First-principles data

Q: What does r2SCAN give for a free-standing wire, 1.31 nm across and running along [111], of Al3Sc (scandium trialuminide) (space group Pm-3m) (wire stoichiometry Al42Sc14, 56 atoms in the 1D unit cell) (remark: this method missed its lab check on elements' work functions)?
A: The work function is 3.84 eV.

Q: What does RPBE on rescaled r2SCAN geometries give for a free-standing 0.66 nm thick (111) film of ZrN (space group Fm-3m) (5 atomic layers, both faces Zr-terminated) (remark: this method missed its lab check on elements' work functions)?
A: The work function is 4.06 eV.